We ran r²SCAN+rVV10 on Cs4AcU3Se8 (R-3m) and found that its Vzz at the Ac nucleus is 12.8 ×10²¹ V/m² and its Ac-site field-gradient asymmetry parameter is 0.00.